Calculated properties

When atomic F adsorbed on bare bixbyite In2O3(111) (coverage 0.56 per nm²) is calculated with r2SCAN+rVV10, the shortest F_ads–In_surf bond distance is 2.22 angstrom.